crystal & symmetry & functional & conduction-band density-of-states effective mass [m_0] & conduction-band effective DOS at 300 K [cm⁻³] & energy separation to the next conduction band of the same spin [eV] & absolute energy difference between the majority- and minority-spin conduction band edges [eV] & mh* [m_0] & DOS effective mass m*_DOS (holes) [m_0] \\
\hline
MnP3O9 & Cc & r²SCAN+U & 14 & 1.3e+21 & 0.00 & 2.18 & 18 & 12 \\